We ran MACE-MPA-0 (machine-learned potential) on ilmenite-type magnesium metagermanate(11-20) surface (R-3) (t_film = 7.4 Å) and found that its surface energy is 1.3 J/m².
When Pb4SnTe5(11-20) surface (R-3m) (t_film = 9.1 Å) is calculated with PET-MAD-S 1.6 (machine-learned potential), the surface energy is 0.3 J/m².
When ordered AlP0.5As0.5(11-20) surface (R3m) (t_film = 7.9 Å) is calculated with PET-OMAD-S+D3(BJ) (machine-learned potential), the surface energy is 1.1 J/m².
We ran PBE on AgInSn(010) surface (Amm2) (t_film = 6.9 Å) (remark: doubtful: it includes the strain energy of another functional's geometry) and found that its surface energy is 0.5 J/m².
When the (10-10) surface of Ti2NbN3 (P-3m1) (5.2 Å film) is calculated with MACE-MPA-0 (machine-learned potential), the surface energy is 2.5 J/m².
When the (001) surface of rutile GeO2 (P42/mnm) (4.3 Å film) is calculated with PBEsol, the surface energy is 2.5 J/m².
When tin(IV) sulfide(110) surface (I-42d) (t_film = 10.2 Å) is calculated with MACE-MPA-0 (machine-learned potential), the surface energy is 0.4 J/m².
When ZnSnPAs(11-20) surface (R3m) (t_film = 6.2 Å) is calculated with PBEsol (remark: doubtful: it includes the strain energy of another functional's geometry), the surface energy is 0.7 J/m².
When TiRu2Al(110) surface (P4/mmm) (t_film = 10.7 Å) is calculated with PET-OMAD-S (machine-learned potential), the surface energy is 2.6 J/m².
When magnesium phosphide(11-20) surface (P-3m1) (t_film = 8.3 Å) is calculated with PBEsol+D3 (remark: doubtful: it includes the strain energy of another functional's geometry), the surface energy is 1.2 J/m².
When SnPb3Se2Te2(100) surface (C2/m) (t_film = 14.4 Å) is calculated with PET-OMat-S (machine-learned potential), the surface energy is 0.2 J/m².
We ran LAK on AlB2N3(100) surface (Imm2) (t_film = 6.8 Å) (remark: doubtful: it includes the strain energy of another functional's geometry) and found that its surface energy is 1.8 J/m².
When InGa5As6(10-10) surface (P31m) (t_film = 18.2 Å) is calculated with SevenNet-l3i5 (machine-learned potential), the surface energy is 0.5 J/m².
When the (11-20) surface of Ti2CSn MAX phase (P63/mmc) (7.9 Å film) is calculated with PBE, the surface energy is 1.9 J/m².
When tungsten(110) surface (t_film = 13.4 Å) is calculated with PW91 (remark: doubtful: it includes the strain energy of another functional's geometry), the surface energy is 3.1 J/m². Measurements on W (Im-3m) find a mean surface energy of 2.9 J/m².
We ran PBE on MnCoSb4(110) surface (P2/m) (t_film = 5.7 Å) (remark: doubtful: it includes the strain energy of another functional's geometry) and found that its surface energy is 0.7 J/m².